LDA run on ordered In0.5GaAl0.5S3 in No. 146, Li(i)[0], 30-atom supercell finished: maximum displacement of a host atom from its unrelaxed position = 0.262 Å
r2SCAN+D3(BJ) run on ordered W0.5Mo0.5SSe in No. 156, H(i)[0], 36-atom supercell finished: maximum displacement of a host atom from its unrelaxed position = 0.053 Å
r²SCAN run on fcc Cu, Cu(i)[0], 27-atom supercell finished: maximum displacement of a host atom from its unrelaxed position = 0.337 Å
PBEsol run on InAlAsP in Pmm2, neutral Li interstitial, 32-atom cell finished: maximum displacement of a host atom from its unrelaxed position = 0.090 Å
PBE run on B2 RuAl in No. 221, N(i)[0], 32-atom supercell finished: maximum displacement of a host atom from its unrelaxed position = 0.338 Å
PBEsol run on BaTaSbO6 in No. 149, Sb(i)[0], 27-atom supercell finished: maximum displacement of a host atom from its unrelaxed position = 2.026 Å
PBEsol run on NaBiSn2O6 in No. 146, Li(i)[0], 30-atom supercell finished: maximum displacement of a host atom from its unrelaxed position = 1.039 Å
r²SCAN run on AlCu in No. 123, H(i)[0], 32-atom supercell finished: maximum displacement of a host atom from its unrelaxed position = 0.280 Å
PBE+D3(BJ) run on TiSnS3Se in P3m1, neutral Sn interstitial, 24-atom cell (remark: doubtful: the cells may differ in a second way, such as a distortion that only some of them made, so their differences needn't come from the stated change) finished: maximum displacement of a host atom from its unrelaxed position = 1.227 Å
r²SCAN run on PtNiCuAl3 in No. 99, Vac(Pt)[0], 24-atom supercell finished: maximum displacement of a host atom from its unrelaxed position = 0.109 Å
r²SCAN run on In2Ge2O7 in Fd-3m, neutral O interstitial, 44-atom cell finished: maximum displacement of a host atom from its unrelaxed position = 0.934 Å
PBEsol run on LaCeCl6 in P-6, neutral La interstitial, 24-atom cell finished: maximum displacement of a host atom from its unrelaxed position = 0.393 Å
PBEsol run on Hf2GeSiO8 in I-4m2, neutral O vacancy (next to 1 Si), 36-atom cell finished: maximum displacement of a host atom from its unrelaxed position = 0.237 Å
PBEsol run on gray selenium (Se), Se(i)[0], 27-atom supercell finished: maximum displacement of a host atom from its unrelaxed position = 1.148 Å
LDA run on TaNbCN in No. 160, O(i)[0], 28-atom supercell finished: maximum displacement of a host atom from its unrelaxed position = 0.319 Å
PBE run on Bi2RuFeO6 in No. 146, Li(i)[0], 30-atom supercell (remark: not the ground state) finished: maximum displacement of a host atom from its unrelaxed position = 0.656 Å
PBEsol run on α-CsHF2, Cu(i)[0], 32-atom supercell finished: maximum displacement of a host atom from its unrelaxed position = 1.399 Å
PBE run on TaAl in P4/mmm, neutral Ta interstitial, 32-atom cell finished: maximum displacement of a host atom from its unrelaxed position = 2.162 Å
PBE run on PtNi3Si4 in No. 26, Pt(i)[0], 32-atom supercell finished: maximum displacement of a host atom from its unrelaxed position = 2.401 Å
PBE run on In3GaAl2N6 in No. 8, O(i)[0], 36-atom supercell finished: maximum displacement of a host atom from its unrelaxed position = 0.691 Å
PBEsol run on diamond cubic Si in No. 227, Li(i)[0], 54-atom supercell finished: maximum displacement of a host atom from its unrelaxed position = 0.083 Å
PBEsol run on rocksalt HfN, H(i)[0], 32-atom supercell finished: maximum displacement of a host atom from its unrelaxed position = 0.129 Å
PBEsol run on Pb2SnSe3 in No. 164, Li(i)[0], 24-atom supercell finished: maximum displacement of a host atom from its unrelaxed position = 0.262 Å
r²SCAN run on Pd6AlBBi in No. 174, Vac(Pd)[0] (10-fold site), 27-atom supercell finished: maximum displacement of a host atom from its unrelaxed position = 0.307 Å